First-principles data

At the HISS level, N on O's site with added F near the interface of amorphous Al2O3 on amorphous InGaZnO4 (2.5 Å into the amorphous InGaZnO4 from interface 1) (remark: one site in one model; a metastable level in HSE06; the glass itself may hold the carrier; includes a wider rearrangement of the stack; the same calculation in HSE06 missed its lab check) shows a defect level (+3/+2) above E_V of a-InGaZnO4 of 3.47 eV.
At the LAK on r2SCAN geometries level, a hydroxyl's O at interstitial H (charge +1) in amorphous In-Ga-Zn oxide (In:Ga:Zn = 5:1:6) (remark: such values missed their lab check; a learned potential made the glass; some sites aren't minima in HSE06; some sites include a lasting rearrangement of the glass) shows an unsigned ¹⁷O QCC (C_Q), avg. of the 8 O(1 In, 2 Zn) sites of 5.17 MHz.
According to r2SCAN on HSE06 geometries, the La-Si pair (La(Al)–Si(Al)) in alpha-Al2O3 (R-3c) (charge 0, spin 1/2, about C1 symmetry, nucleus: O with 1 Si at 1.69 Å and 3 Al at 1.89 to 2.10 Å, 1.69 Å from the atom with the most spin) (remark: this charge is never the stable one) has an integrated spin magnetization in the atom's Voronoi volume of 0.030 electrons.
At the harmonic transition-state theory on rev-vdW-DF2 level, the Si3H8* → SiH3SiH2* + SiH3* step on a mixed Ni/Si-terminated NiSi(111) slab carrying 8.6 co-adsorbed CO per nm² (in-plane cell area 1.16 nm²) (remark: this method missed its lab check on clean surfaces' barriers; the barrier may be too high, as the path starts above the reactants' lowest state; the surface itself rearranges; the layer rearranges into a higher form than its reference, and a lower one may exist) shows a log10(s_r) at 300 °C, with s_r the reactive sticking coefficient without blocking by the layer of -31.2.
At the r2SCAN meta-GGA level, Sn on Ga's site next to a vacancy of As in zinc-blende GaAs (F-43m) (net spin 0 μB at charge +2 and 1 μB at charge +1) (remark: one charge is never the lowest (negative U); such values missed their lab check) shows a structural relaxation energy of the q = +2 state from the atomic positions of the q = +1 state of 0.33 eV, a Huang–Rhys factor for lattice relaxation after the charge-state change +1 → +2, evaluated in charge state +2 of 29, a ħω_eff, charge state q = +2, along the +2/+1 configuration coordinate of 11 meV, a structural relaxation energy of the q = +1 state from the atomic positions of the q = +2 state of 0.46 eV, a Huang–Rhys factor for lattice relaxation after the charge-state change +2 → +1, evaluated in charge state +1 of 35 and a ħω_eff, charge state q = +1, along the +2/+1 configuration coordinate of 13 meV.
At the r2SCAN+rVV10 level, tetragonal P42/nmc Hf0.5Zr0.5O2 co-doped with Y on 12.5% of cation sites and F on 6.25% of anion sites (zero external stress, random alloy modelled by one Hf14Zr14Y4O60F4 SQS) (remark: this method missed its lab check; the tetragonal cell is distorted, and is tetragonal only on average; the cell is held, and may deform if free; linear only in small fields; functionals disagree widely) shows an orientationally averaged static dielectric constant, clamped cell of 44.2, a smallest principal value of ε_r^S (static) of 19.6, an intermediate principal value of the clamped static dielectric tensor of 47.6 and a greatest principal value of the static relative permittivity tensor at zero strain change of 65.3.
According to r2SCAN+rVV10//rev-vdW-DF2, SiClI3 adsorbed on Co/Si-terminated CoSi2(110) (remark: the same calculation in rev-vdW-DF2 missed its lab check on binding energies) has a G_ads (harmonic), 10 Pa, 200 °C of 0.10 eV, a G_ads (harmonic), 10 Pa, 300 °C of 0.37 eV and a G_ads (harmonic), 10 Pa, 400 °C of 0.63 eV.
According to HISS, Zr on Ga's site next to a vacancy of Ga in β-Ga2O3 (C2/m) (on the Ga site with 4 O neighbours at a mean 1.84 Å and the Ga site with 4 O neighbours at a mean 1.84 Å, net spin 2 μB at charge 0 and 1 μB at charge -1) (remark: it has rearranged away from the named sites; one charge is never the lowest (negative U); this method missed its lab check) has an acceptor ionization energy (0/-) of 2.58 eV and an acceptor level (0/-) below E_c of 2.81 eV.
According to r2SCAN meta-GGA, Ni migration by the vacancy mechanism in ScAl (Pm-3m) (on Sc's site, paired with a vacancy of Sc, rich limits set by the pure elements or spontaneous vacancies, ignoring other compounds) (remark: this method missed its lab check; the whole cell distorts, so it may depend on the cell's size; may not be converged with the cell's size; an upper bound; diffusion in real samples may be far faster) has a diffusion activation energy at the equilibrium vacancy concentration under Sc-rich conditions of 2.98 eV and a diffusion activation energy at the equilibrium vacancy concentration under Al-rich conditions of 1.99 eV.
At the TASK level, the oxygen vacancy near the interface between amorphous Al2O3 and ZnO(11-20) (a-Al2O3 side, 4.2 Å from interface 2, site with 3 Al nearest neighbors) (remark: one site in one model; a metastable level in HSE06; the same calculation in HSE06 missed its lab check) shows a (+1/0) charge transition level above the VBM of ZnO of 2.02 eV.
At the transition-state theory with Eckart tunneling on r2SCAN-D4//ωB97X-D3(BJ) level, the gas-phase abstraction Ru(cymene)(chd) + OH → Ru(cyclo[C(CH(CH2)(CH3))CHCHC(CH3)CHCH])(chd) + H2O (chd: 1,3-cyclohexadiene, cymene: p-cymene) (remark: not checked against measurements) shows a log10(k_∞/cm³ molecule⁻¹ s⁻¹) at 100 °C of -9.7, a log10(k_∞/cm³ molecule⁻¹ s⁻¹) at 200 °C of -10.3, a log10(k_∞/cm³ molecule⁻¹ s⁻¹) at 300 °C of -10.7 and a log10(k_∞/cm³ molecule⁻¹ s⁻¹) at 400 °C of -11.0.
At the RPBE ΔSCF on r2SCAN+rVV10 geometries level, a surface W atom (bonded to 10 W, and to C and Al of the adsorbate; 0.1 Å above the adsorbate-free surface's top heavy atom) beside intact adsorbed AlMe2(OiPr) on bare W(110) (coverage 0.88 per nm²) (remark: its lab check passed, but had no case like this; at best metastable, as a reacted form is lower) shows a W 4f7/2 core-level binding energy relative to E_F (calibrated against one experimental peak) of 31.31 eV and a ΔBE(W 4f7/2) vs. the substrate peak of -0.08 eV.
At the PBEsol ΔSCF on r2SCAN+rVV10 geometries level, a surface Hf atom (bonded to 6 O, and to N of the adsorbate; 1.1 Å below the adsorbate-free surface's top heavy atom) beside intact adsorbed N2H4 on hydroxylated monoclinic HfO2(001), with 7.6 bridging OH per nm² (coverage 0.95 per nm²) (remark: its lab check passed, but had no case like this; less sure for a transition metal in a compound) shows a ΔBE(Hf 4f7/2) vs. the substrate peak of -0.01 eV.
At the r2SCAN meta-GGA level, Mn at the coincidence boundary between Ru (0001) and WC-prototype TaN (0001) terminated by N (substitutional at the most loosely packed Ru site, 1.01 nm² per solute, 16:13 supercell matching, rotation 13.9°, in-plane strain in TaN of 2.2% and 2.2%) (remark: not checked against measurements; an idealized interface, with no sites tried inside the TaN) shows an E_seg relative to a substitutional site in bulk Ru (negative if bound) of -0.16 eV.
According to ωB97X-D3(BJ), IrCl3 + SiH2I2 → IrCl2I + SiH2ClI (gas-phase ligand exchange) has a change in entropy from reactants to products at 298 K and 1 bar of 3.4 J/(mol K) and a ΔZPE of reaction of 0.9 kJ mol⁻¹.
According to r2SCAN + T-matrix and Boltzmann transport, Sb at the Mg position (Sb(Mg)) in MgO (Fm-3m) (defect charge -1, carrier-phonon scattering not included) (remark: this method missed its lab check on dopants that give free carriers; the defect's scattering is probably a little low; may not be converged in the phonon mesh) has a defect density threshold for 10% suppression of κ_ph at room temperature of 4.3e+18 cm^-3 and a defect density threshold for 50% suppression of κ_ph at room temperature of 7.9e+19 cm^-3.
At the r2SCAN + harmonic transition-state theory level, a Ga dangling bond (backed by three As) near the interface of HfO2 on GaAs(110) (1.0 Å into the GaAs from interface 1, the upper (110) face of GaAs against HfO2, total charge +1, reaction: Ga-H + H on an anion → bare Ga + H2) (remark: one path at one site in one model; only H's modes are counted; no tunnelling; not checked against measurements) shows a ratio of reverse rate constants for H and D, k_r(H)/k_r(D), at 125 °C of 2.5 and a ratio of reverse rate constants for H and D, k_r(H)/k_r(D), at 400 °C of 2.2.
At the r2SCAN on r2SCAN+rVV10 geometries level, an O atom (in C6H17N2OZr; bonded to H and Zr, and to La of the surface; accepting an H bond from O) of the adsorbed product of the step O-Zr(NEtMe)3* + H2O → O-Zr(NEtMe)2(OH)* + HNEtMe (earlier: Zr(NEtMe)4 binds at O-H and loses NEtMe as HNEtMe) on hydroxylated hexagonal La2O3(0001) with a surface OH concentration of 10.0 × 10¹⁴ cm⁻² (coverage 0.83 × 10¹⁴ cm⁻²) (remark: one of several forms of this termination; the surface is metastable, as it has a lower form; the product may have lower forms; a little less sure, as it converged slowly) shows a Bader charge on O in the core-hole state, including the charge of the hole of -0.82 e and a ΔN_Bader of the adsorbate (core-hole state minus ground state, overestimates charge transfer) of 0.17.
According to transition-state theory on r2SCAN+rVV10 with PBEsol's prefactor, a single Mn adatom at a close-packed step of Ta(110) (remark: this method missed its lab check on barriers; functionals disagree on its spin; the slab's magnetism may be an artefact) has a hop-over (roll-over) step-descent rate per path at 25 °C of 0.0064 s⁻¹, a hop-over (roll-over) step-descent rate per path at 100 °C of 5.5 s⁻¹, a hop-over (roll-over) step-descent rate per path at 250 °C of 12000 s⁻¹ and a hop-over (roll-over) step-descent rate per path at 400 °C of 880000 s⁻¹.
At the PBEsol on r2SCAN geometries level, vacancy-assisted Ti migration in AlTa2C (P63/mmc) (from substitutional Ti on the Al sublattice plus an Al vacancy, the most stable pair having Ti on an Ta site) (remark: the same calculation in r2SCAN missed its lab check; diffusion in real samples may be far faster) shows an activation energy of diffusion with equilibrium vacancies, referenced to bulk Al of 4.18 eV.
At the HSE06 hybrid DFT level, missing O atom near the interface of amorphous La2O3 with amorphous SiO2 (a-La2O3 side, 4.9 Å from interface 1, site with 4 La nearest neighbors) (remark: one site in one model; the glass itself may hold the carrier; includes a wider rearrangement of the stack; the carrier is trapped on other atoms nearby; not converged with the cell's size; this method missed its lab check; includes rebonding) shows a vertical charge transition level above the VBM of amorphous La2O3 (charge -1 → -2) of 4.91 eV, an E_relax after vertical transition (-1 → -2) of 0.43 eV, a vertical charge transition level above the VBM of amorphous La2O3 (charge -2 → -1) of 3.96 eV, an E_relax after vertical transition (-2 → -1) of 0.51 eV and a configuration coordinate displacement ΔQ for the -1/-2 transition of 4.5 amu^½ Å.
At the DD-r2SCAN level, Y on Ti's site in anatase TiO2 (I41/amd) (net spin 2 μB at charge +1 and 1 μB at charge 0) (remark: the same atoms are lower as another defect; the host also self-traps holes; such values missed their lab check) shows a vertical optical ionization energy, hole to the valence band, initial charge state +1 of 2.66 eV.
According to r2SCAN with half a core hole, an O atom (neighbours Ga at 1.84 Å (which has 4 O), In at 2.06 Å (5 O), In at 2.10 Å (6 O)) in amorphous In-Ga mixed oxide with a molar In-to-Ga ratio of 2:1 (defect-free, quenched sample 8, rearranged to a lower-energy structure, broadened by 1 eV, energy axis aligned to the experimental ZnO peak) (remark: such values missed their lab check; a learned potential made the glass) has an O K-edge XANES onset energy at σ = 0.25 Mb of 531.75 eV, a centroid energy of the O K-edge absorption spectrum between 528 and 548 eV of 538.98 eV, an O K-edge NEXAFS peak position (1st of 2) of 534.0 eV and a photon energy of O K-edge absorption peak 2 of 2 of 538.0 eV.
According to r2SCAN molecular dynamics, the recoil ejection of H2O from the surface of α-quartz SiO2(0001) with a geminal-silanol density of 9.7 nm⁻², plus 0.7 HF/nm² (kick to the intact H2O along the outward normal, no covalent anchoring, O sitting 0.68 Å lower than the highest atom, cell area 1.44 nm², 0 K) (remark: not checked against measurements; may be off, as the trajectory didn't conserve energy well; the threshold for a recoil of one of its atoms alone could be quite different) has a recoil energy threshold of 0.785 eV and a recoil threshold energy normalised by the frozen-atom removal energy of 1.01.
According to PBEsol on r2SCAN geometries, vanadium impurity atoms dissolved in AlOs (Pm-3m) (rich limits from the elemental reference phases or the onset of spontaneous vacancy formation, neglecting secondary compound phases) (remark: the same calculation in r2SCAN missed its lab check; this route is in doubt) has an activation energy for Os-vacancy-mediated diffusion at equilibrium under Os-rich conditions, referenced to the most stable site of 5.26 eV, an equilibrium E_a for Al-vacancy-assisted diffusion from the ground-state site, Os-rich of 6.95 eV, an equilibrium E_a for Os-vacancy-assisted diffusion from the ground-state site, Al-rich of 3.14 eV and an activation energy for Al-vacancy-mediated diffusion at equilibrium under Al-rich conditions, referenced to the most stable site of 7.66 eV.
According to r2SCAN meta-GGA, interstitial K (K(i)) in Si2N2O (Cmc21) (most stable configuration on the diffusion path) (remark: not checked against measurements) has a charge-state +1 relaxation volume, Fermi level pinned to the valence band edge of 10.3 Å³ and a relaxation volume for q = +1, E_F at the CBM of 20.9 Å³.
According to r2SCAN on HSE06 geometries, Hg at the In position (Hg(In)) in bixbyite In2O3 (charge 0, spin 1/2, on the In site with 6 O at a mean 2.19 Å, about C2 symmetry, nucleus: In with 6 O at 2.12 to 2.23 Å, 2.23 Å from the atom with the most spin, mean of 2 alike) (remark: the isotropic part lacks core polarization) has a ¹¹⁵In isotropic hyperfine constant of -60.9 MHz and an anisotropic ¹¹⁵In hyperfine interaction constant b (A∥ = a + 2b) of -0.59 MHz.
According to r2SCAN ΔSCF on r2SCAN+rVV10 geometries, a surface Al atom (bonded to 3 N, and to C of the adsorbate; 1.6 Å below the adsorbate-free surface's top heavy atom) beside reacted ZnEt2 (split into C2H5Zn (on F) and C2H5 (on Al)) on AlN(0001), with three F for every four top Al atoms (coverage 1.00 per nm²) (remark: its lab check passed, but had no case like this; the slab has an unscreened polarization field; other products may be lower) has a screening component of the substrate-referenced aluminum 2p3/2 binding-energy shift of 0.10 eV.
At the transition-state theory on PBEsol with r2SCAN+rVV10's prefactor level, an isolated Cl adatom on Al(110) (remark: the same calculation in r2SCAN+rVV10 missed its lab check on barriers) shows a single-path hopping rate in the most favorable direction at 25 °C of 6e+10 s⁻¹.
At the r2SCAN meta-GGA level, the B-S pair (B(Ga)–S(N)) in α-GaN (charge +1, Cs symmetry, local vibrational mode: the 3rd highest of 8) (remark: may lie within the host's longitudinal optical band) shows a harmonic vibrational frequency of 754 cm^-1 and a harmonic local-mode frequency with boron-10 substituted for the defect's boron-11 atom of 764 cm^-1.
According to RPBE//r2SCAN+rVV10, the etch step (*N)2(*NH)SiH + HCl(g) → (*N)2(*NH)SiCl + H2(g) (HCl replacing H) on (0001) face of β-Si3N4 carrying 6.0 Si–H and 6.0 NH per nm² (simulation cell of 1.50 nm²) (remark: r2SCAN+rVV10 missed its lab check on barriers) has an E_act (adsorbed reactants → TS) of 1.58 eV, a transition-state energy relative to the separated reactants of 1.52 eV and a transition-state energy relative to the adsorbed products of 2.11 eV.
At the LAK on r2SCAN geometries level, a Zn atom (bonded to 4 O; 3.54 Å from the defect) at interstitial H (charge +1; as a hydroxyl; nearest metals Zn at 2.5 Å, Zn at 2.6 Å, In at 2.8 Å, In at 2.8 Å and In at 3.2 Å) in amorphous In-Ga-Zn-O (In:Ga:Zn = 2:1:2) (remark: such values missed their lab check; a learned potential made the glass; includes a lasting rearrangement of the glass) shows a ⁶⁷Zn quadrupole coupling C_Q (eQV_zz/h) of 21.9 MHz.